r2SCAN+rVV10 run on Ru on Cu(100)-supported pseudomorphic bilayer Co (one adatom) (remark: not checked against measurements; the added element's arrangement is assumed) finished: adatom migration barrier for hopping in the most favorable direction = 0.896 eV, exchange diffusion barrier with a surface atom = 1.459 eV
r2SCAN + defect scattering theory run on hexagonal ruthenium metal (P6_3/mmc), off-center N on the Ru site finished: direction-averaged residual resistivity per atomic percent in the dilute limit = 8.89 μΩ cm per at.%, residual resistivity increase per at.% of defects along [100], dilute limit = 9.79 μΩ cm per at.%, dilute-limit defect resistivity per at.% for current along c = 7.09 μΩ cm per at.%
RPBE//rev-vdW-DF2 run on CCCHCO surface species on a CoSi2(111) slab with silicon termination (remark: the same calculation in rev-vdW-DF2 missed its lab check) finished: ΔE_form with CH4, H2O and H2 gases as the energy reference = 7.92 eV
LDA on r2SCAN geometries run on cubic titanium mononitride (Fm-3m), cation-centered coherent twin boundary (CTB) on (111) (remark: not checked against measurements) finished: fault energy per unit area = 414 mJ/m²
scalar-relativistic CCSD(T) run on neutral W atom interacting with a neutral Pb atom in vacuum, lowest electronic state found, spin-unrestricted (remark: unlike r2SCAN's) finished: difference between the numbers of majority- and minority-spin electrons at 1.2 Å = 0.00, difference between the numbers of majority- and minority-spin electrons at 2.2 Å = 2
optB88-vdW//rev-vdW-DF2 run on reaction H2* + O* → OH* + H* on Si-terminated hexagonal MoSi2(10-11) (remark: the same calculation in rev-vdW-DF2 missed its lab check) finished: activation energy E_a (reference: reactants adsorbed separately) = 0.77 eV
PBEsol + non-self-consistent spin-orbit coupling on rescaled r2SCAN geometries run on IrSi (Pnma), free-standing 0.63 nm thick (001) film, 8 atomic layers, both faces Si-terminated and cut 0.89 Å above the next Ir layer, 300 K, current along [100] (remark: not checked against measurements; very sensitive to the Fermi level) finished: ballistic conductance per unit width = 1.71 G₀/nm, ballistic conductance per unit cross-sectional area = 0.211 ×10¹⁵ S/m², ballistic conductance per area normalized to the bulk value = 1.10, bulk-normalized conductivity (CRTA, same τ as bulk) = 1.20
r2SCAN-D4//ωB97X-D3(BJ) run on dissociative electron ionisation of an isolated ZrOBr molecule into ZrBr⁺, atomic oxygen and 2 outgoing electrons (remark: not checked against measurements) finished: E_th (thermochemical, 0 K) = 14.44 eV
LDA run on wurtzite AlN co-doped with Ca (25% of cation sites) and Hf (25% of cation sites), stress-free, one quasi-random Al24Ca12Hf12N48 cell, single domain (remark: not checked against measurements) finished: piezoelectric constant e33 = 3.00 C/m2, piezoelectric constant e31 = -0.61 C/m2, piezoelectric constant e15 = -0.30 C/m2, effective piezoelectric stress coefficient e31,f of a clamped film = -3.20 C/m2
HSE06 run on interstitial Mn inside the layer in free-standing monolayer 2H-WSe2 (remark: the same atoms are lower as another defect; such sites, shapes and spins missed their lab check) finished: total magnetic moment (spin only) in charge state +1 = 2 μB, Mn–W bond length to the nearest neighbor (q = +1) = 2.31 Å, Bader charge of the Mn atom in charge state +1 = 0.57 e, total magnetic moment (spin only) in charge state 0 = 3 μB, Mn–Se bond length to the nearest neighbor (q = 0) = 2.28 Å, Bader charge of the Mn atom in charge state 0 = 0.48 e
RPBE on rescaled rev-vdW-DF2 geometries run on Si in place of one Ti atom 4.6 Å below the Si/Ti-terminated C54-TiSi2(131) surface, axes a < b < c (remark: the same calculation in rev-vdW-DF2 missed its lab check on pure metals) finished: substitution energy E_sub (Si on the Ti site, elemental solid reference states) = 3.71 eV
rev-vdW-DF2 run on adsorbed N atom on the Ta(110) surface, 1.6 N atoms/nm², most stable site finished: height of the nitrogen atom over the uppermost atoms of the pristine surface = 0.27 Å, r(N–nearest Ta) = 2.02 Å, Bader net atomic charge Q(N) = -1.58 e
HSE06 run on bixbyite In2O3 (Ia-3), Ni on In's site, on the In site with 6 O neighbours at a mean 2.18 Å, net spin 1 μB at charge 0 and 2 μB at charge -1 (remark: such values missed their lab check) finished: relaxation energy in charge state 0, from the equilibrium geometry of charge state -1 = 0.96 eV, S (q = 0, from the q = -1 geometry) = 22, energy of the effective phonon mode at charge 0, 1D configuration coordinate for the 0/-1 transition = 40 meV, relaxation energy in charge state -1, from the equilibrium geometry of charge state 0 = 1.18 eV, S (q = -1, from the q = 0 geometry) = 30, energy of the effective phonon mode at charge -1, 1D configuration coordinate for the 0/-1 transition = 36 meV
harmonic transition-state theory on RPBE//rev-vdW-DF2 run on reaction C6H6* → cyclo[CCHCHCHCHCH]* + H* on Si-terminated TiSi(210) (axes b < c < a) finished: log10 of the backward rate constant in site⁻¹ s⁻¹ at 300 °C and unit coverages = 9.5, reactive sticking coefficient at 300 °C (log10) = -13.3
r2SCAN+rVV10 run on hydrogenated amorphous SiCN with 39 atomic percent hydrogen (simulated as Si36N22C28H54), one Ne atom, at one cell's lowest site, centred 2.54 Å from the nearest atom of the undisturbed glass, closest contact Ne to H 2.55 Å, at rest (remark: the glass is a bond-switching model) finished: net atomic charge on Ne (Bader) = -0.02 e, greatest distance moved by any atom of the glass = 0.01 Å, strain energy stored in the glass = 0.00 eV
r²SCAN run on extra copper atom in amorphous SiOₓ where x = 1.5, charge -1, Fermi level at mid-gap, mean over cells' lowest sites (remark: not checked against measurements; the glass is a bond-switching model; the glass settled further in some cells) finished: formation energy with μ_Cu = E(bulk Cu) = 2.83 eV, solution energy referenced to the isolated Cu atom = -1.07 eV
HSE06 run on 1T-PtSe2 (monolayer, free-standing), defect: Cl adatom (remark: such sites, shapes and spins missed their lab check) finished: h_Cl above the outer atomic plane (q = 0) = 2.09 Å, Bader charge of the Cl atom in charge state 0 = -0.40 e, total magnetic moment (spin only) in charge state -1 = 0.0 μB, Cl–Se bond length to the nearest neighbor (q = -1) = 2.96 Å, h_Cl above the outer atomic plane (q = -1) = 2.05 Å, Bader charge of the Cl atom in charge state -1 = -0.64 e
r2SCAN + SOC + Boltzmann transport with a constant mean free path run on full-Heusler SnTiNi2, r2SCAN structure (remark: not checked against measurements; the lattice has imaginary phonons at 295 K in one or more functionals) finished: transverse orbital magnetoresistance Δρ/ρ at Bλ = 100 T nm (averaged over three axes) = 0.52 %, transverse orbital magnetoresistance Δρ/ρ at Bλ = 1000 T nm (averaged over three axes) = 35 %, longitudinal Lorentz-force magnetoresistance Δρ/ρ_0 (three-axis mean, B × mean free path = 100 T nm) = 0.12 %, longitudinal Lorentz-force magnetoresistance Δρ/ρ_0 (three-axis mean, B × mean free path = 1000 T nm) = 2.5 %
r²SCAN run on a-Ru50Zr50, without spin (remark: not checked against measurements; a learned potential made the glass) finished: ρ = 8.82 g cm⁻³, density of states at the Fermi level = 0.71 states/(eV atom)
rev-vdW-DF2 run on bond scission in CHNH2* to give NH2* and CH* on ZrSi2(021) with Si termination (axis convention c < a < b) (remark: not checked against measurements) finished: reaction energy at infinite separation of the adsorbed species = -1.45 eV
r2SCAN+rVV10 run on ZrO2:(Al,F) in the polar Pca2₁ phase, 3.12% cation-site Al and 1.56% anion-site F, stress-free, one quasi-random Zr31AlO63F cell finished: effective coordination number of Al = 6.0, average bond length l_av of Al = 1.946 Å, effective coordination number of Zr = 6.7, average bond length l_av of Zr = 2.142 Å, effective coordination number of O = 3.4, average bond length l_av of O = 2.134 Å
r2SCAN+rVV10 run on Al2O3 (amorphous, 7.2 surface OH per nm²), O atom (bonded to O and Al of the surface; accepting an H bond from O) of adsorbed atomic O, coverage 0.90 per nm² (remark: one small patch, and a learned potential made the glass; the surface is metastable, as it has a lower form; at best metastable, as a reacted form is lower; a bond of the surface opens) finished: oxygen–oxygen bond length to the surface = 1.49 Å, d(O–Al_surf) = 1.93 Å, acceptor···H separation in the H bond accepted from O–H = 1.44 Å, z coordinate relative to the highest non-hydrogen atom of the slab without adsorbate = -1.8 Å
transition-state theory on ωB97M-V//r2SCAN+rVV10 run on a-SiO2 with an OH site density of 4.1 sites/nm², reaction O-H* + Hf(MeCp)2Me(OMe) → O-Hf(MeCp)2Me* + MeOH (Hf(MeCp)2Me(OMe) = methoxo(methyl)bis(methylcyclopentadienyl)hafnium) at a full inhibitor layer of (dimethylamino)trimethylsilane (bound by SiMe3(NMe2) + H* → SiC3H9* + C2H7N; 2.8 per nm²), 1.45 nm² cell, gas at 10 Pa (remark: not checked against measurements; a higher saddle may lie on the way; one patch of a glass that a learned potential made; the slab has a lower form; with estimated vibrations) finished: Arrhenius activation energy of the reaction from the adsorbed state at 250 °C = 2.89 eV, log10 of the rate constant from the adsorbed state in s⁻¹ at 250 °C = -17.7, log10 of the reactive uptake coefficient at 250 °C = -29.4
r2SCAN ΔSCF run on β-silicon nitride, pair made of a carbon atom occupying a nitrogen lattice site and a carbon atom occupying a silicon lattice site, charge -1, on the N site with 3 Si at 1.73 to 1.74 Å, atom: C with 1 C at 1.37 Å and 2 Si at 1.81 Å, part of the defect (remark: such values missed their lab check) finished: C 1s XPS chemical shift vs. C on the Si site (q = 0) = -7.33 eV, initial-state contribution to the C 1s core-level shift relative to substitutional C on the Si site in charge state 0 = -7.03 eV, core-hole screening contribution to the C 1s binding-energy shift with respect to substitutional C_Si with charge 0 = -0.30 eV
PBEsol (partly with r2SCAN force constants) + T-matrix and Boltzmann transport run on 3C-SiC (F-43m), Sb on C's site, charge +1, no free-carrier scattering (remark: the same calculation in r2SCAN missed its lab check on dopants that give free carriers; the defect's scattering is probably a little low; may not be converged in the phonon mesh; rough, as it's largely extrapolated to long waves) finished: phonon thermal conductivity at 300 K and a defect density of 1 × 10²¹ cm⁻³ = 51.9 W m-1 K-1
RPBE//rev-vdW-DF2 run on the reaction Al(CH3CH(CH2)CH3)3Cl* + Cu* → Al(CH3CH(CH2)CH3)2Cl* + Cu(CH3CH(CH2)CH3)* on Al-terminated θ-CuAl2(001) (remark: the surface itself rearranges; the saddle is only one stage's, and another may be higher; DFT didn't follow the whole path; the saddle is mainly another motion than the bond's breaking) finished: activation energy E_a (reference: reactants adsorbed separately) = 0.33 eV
rev-vdW-DF2 with HSE06 band edges run on monoclinic Al7InN8 (Cm), iron atom occupying an aluminum lattice site, an ordered alloy, on the 2a site with 4 N neighbours at a mean 1.91 Å, with the pure elements as reservoirs (remark: not checked against measurements) finished: defect formation energy at mid-gap = 3.86 eV, preferred defect charge q with the electron chemical potential at mid-gap = 0.00 e
HSE06 (partly with r2SCAN force constants) + T-matrix and Boltzmann transport run on wurtzite aluminum nitride (P6_3mc), chlorine interstitial, charge +1, no free-carrier scattering, 1e20 defects/cm³ (remark: the same calculation in r2SCAN missed its lab check on dopants that give free carriers; the defect's scattering is probably a little low) finished: average rate of phonon scattering by defects at 2 THz from bond-stiffness changes alone = 1.3 ns⁻¹, average rate of phonon scattering by defects at 3 THz from bond-stiffness changes alone = 9.4 ns⁻¹, average rate of phonon scattering by defects at 4 THz from bond-stiffness changes alone = 47 ns⁻¹, average rate of phonon scattering by defects at 6 THz from bond-stiffness changes alone = 110 ns⁻¹, average rate of phonon scattering by defects at 8 THz from bond-stiffness changes alone = 140 ns⁻¹, average rate of phonon scattering by defects at 12 THz from bond-stiffness changes alone = 160 ns⁻¹
r²SCAN run on InGaZnO4 (amorphous, low density, 5.24 g/cm³), Zn atom (bonded to 5 O; 3.41 Å from the defect) at an O vacancy (charge +2; the missing O was bonded to 1 In, 1 Ga and 2 Zn; nearest metals In at 2.3 Å, Zn at 2.4 Å, Zn at 2.5 Å, Ga at 2.8 Å and Zn at 3.4 Å) (remark: such values missed their lab check; a learned potential made the glass; the sign means little, as η is near 1) finished: zinc-67 quadrupolar coupling C_Q = 17.9 MHz, asymmetry parameter of the nuclear quadrupole interaction = 0.92
HSE06 run on tetragonal P42/nmc phase of HfO2 with Al on 6.25% of the cation sublattice, 1.56% of O sites vacant for charge compensation and a further 3.12% vacant without compensation, stress-free, one quasi-random Hf30Al2O61 cell (remark: not checked against measurements; the tetragonal cell is distorted, and is tetragonal only on average) finished: ⟨ε_∞⟩ = 4.59
LDA on r2SCAN+rVV10 geometries run on short-circuited capacitor of tetragonal P4mm PbTiO3(001) with Ru-terminated RuAl(001) electrodes, 17 cation planes thick, ending in TiO2, CsCl-type RuAl strained to fit the film, abrupt single-domain model (remark: the same calculation in HSE06 missed its lab check; the electrode is strained by up to 8.0%; carriers spilled into the film in r2SCAN+rVV10, so barriers and fields reflect a pinned band edge, not the interface) finished: electron Schottky barrier height with polarization pointing away from the interface = 0.44 eV, φ_Bn at the interface where P points from the film into the electrode = -0.28 eV, hole barrier Φ_h at the interface with negative bound polarization charge = 1.16 eV, hole barrier Φ_h at the interface with positive bound polarization charge = 1.88 eV
r2SCAN+rVV10 run on otherwise H-covered Si(001)-2×1 with unrebonded SB steps, reaction GeH4(g) → GeH3* + H* (dissociative adsorption) at two neighbouring atoms of a step's edge (bare Si and bare Si), 4.73 nm² cell finished: Ge-Si bond length of the newly formed bond in the product = 2.39 Å, H-Si bond length of the newly formed bond in the product = 1.50 Å